{"compound": "rhombohedral Pb5Sn2S5Se2", "space_group": "R3m", "method": "PET-OMAD-S (machine-learned potential)", "elastic constant C44 [GPa]": 44.92}
{"compound": "SnGeSi4", "space_group": "Cm", "method": "r2SCAN", "volume [Å³/atom]": 24.5}
{"compound": "trigonal Ni2Co3AgAl6", "space_group": "P-3m1", "method": "PBE", "volume [Å³/atom]": 12.6}
{"compound": "Li3BiS3", "space_group": "R3c", "system": "at 10 GPa", "method": "PBEsol", "lattice constant a [Å]": 10.12, "lattice constant c [Å]": 7.285, "density [g/cm³]": 5.022, "mean distance to the nearest neighbour [Å]": 2.403, "shortest distance from S to its first shell of neighbours [Å]": 2.371, "longest distance from S to its first shell of neighbours [Å]": 2.598}
{"compound": "monoclinic TiWO5", "space_group": "C2", "method": "PET-OMat-S+D3(BJ) (machine-learned potential)", "volume [Å³/atom]": 11.4}
{"compound": "trigonal BiGe2InTe5", "space_group": "P3m1", "method": "rev-vdW-DF2", "density [g/cm³]": 6.769, "mean distance to the nearest neighbour [Å]": 2.985, "lattice constant a [Å]": 4.297, "lattice constant c [Å]": 16.98, "mean distance from the Bi site to its 6 nearest neighbours [Å]": 3.178}
{"compound": "KGdCo2O6", "space_group": "P4/mmm", "method": "MACE-MPA-0 (machine-learned potential)", "volume [Å³/atom]": 11.1}
{"compound": "orthorhombic CoAu2Ag", "space_group": "Pmm2", "system": "+0.5% equibiaxial strain in (001)", "method": "EAM (force field)", "energy relative to the unstrained cell [meV/atom]": 0.437, "mean in-plane stress, positive in tension [GPa]": 0.901}
{"compound": "rock-salt NbN", "method": "PBE", "density of states within about 0.2 eV of the Fermi level [states/eV per atom]": 0.457, "mean Fermi velocity [10⁵ m/s]": 8.637}
{"compound": "cubic Li3Ga", "space_group": "Fm-3m", "method": "PBE", "bulk modulus [GPa]": 26}
{"compound": "Ga6Se5S", "system": "two-dimensional structure", "method": "LDA", "ionization energy [eV]": 5.90}
{"compound": "orthorhombic SnGe9", "space_group": "Imm2", "method": "GFN1-xTB (tight binding)", "volume [Å³/atom]": 25.0}
{"compound": "monoclinic CaBaO4", "space_group": "P21/c", "method": "PBEsol+D3", "remark": "doubtful: it includes the strain energy of another functional's geometry", "energy of formation [eV/atom]": -2.13}
{"compound": "rhombohedral Hg2STe", "space_group": "R3m", "method": "PBE", "volume [Å³/atom]": 31.8}
{"compound": "trigonal Ti3Mo3Al2C4", "space_group": "P3m1", "method": "PET-OMat-S (machine-learned potential)", "shear modulus (Hill average) [GPa]": 115.1, "Young's modulus (Hill average) [GPa]": 284.5, "elastic constant C11 [GPa]": 310.7, "elastic constant C12 [GPa]": 82.05, "elastic constant C13 [GPa]": 126.2, "elastic constant C33 [GPa]": 331.0}
{"compound": "orthorhombic MnFeNi6", "space_group": "Pmm2", "method": "MACE-MPA-0 (machine-learned potential)", "lowest optical phonon at the zone centre (negative if imaginary) [cm⁻¹]": 127.5}
{"compound": "cubic InPb", "space_group": "Pm-3m", "method": "PBE", "volume [Å³/atom]": 29.6}
{"compound": "hexagonal RuBr3", "space_group": "P63/mcm", "system": "-1.2% equibiaxial strain in (0001)", "method": "r2SCAN+D3(BJ)", "strain normal to the (0001) plane [%]": 0.255}
{"compound": "monoclinic Pd2NiPtGe4", "space_group": "Pm", "method": "SevenNet-0 (machine-learned potential)", "energy of formation [eV/atom]": -0.42}
{"compound": "orthorhombic Zr2CN", "space_group": "Pmmn", "method": "LDA", "density of states within about 0.4 eV of the Fermi level [states/eV per atom]": 0.380}
{"compound": "monoclinic Ga5AlN6", "space_group": "Cm", "method": "revPBE+D3(BJ)", "hole mass (harmonic mean over directions) [m_e]": 0.451}
{"compound": "tetragonal K2TiMoS6", "space_group": "P4/mmm", "system": "at 6 GPa", "method": "PBE", "calculated band gap [eV]": 0.00}
{"compound": "rhombohedral NaLiNb2O6", "space_group": "R3", "system": "+1% equibiaxial strain in (0001)", "method": "PBE", "hole mass (harmonic mean over directions) [m_e]": 2.764}
{"compound": "monoclinic Cu6SeS5", "space_group": "Cm", "method": "PET-OMat-S (machine-learned potential)", "energy of formation [eV/atom]": -0.19}